formula; system; functional; remark; mean length of the O-Al bonds to the surface [Å]; mean Bader charge of a molecule's largest adsorbed fragment [e]; change in the cell's dipole moment from the uninhibited surface (positive if its positive end points outward) [e Å]
amorphous Al2O3 film surface with an areal OH density of 7.2/nm²; inhibitor layer of phenol (bound by phenol + OH* → C6H5O* + H2O), surface cell area 1.11 nm², 0.9 molecules nm⁻²; r²SCAN+rVV10; "one patch of a glass that a learned potential made; the slab has a lower form"; 1.75; -0.87; -0.15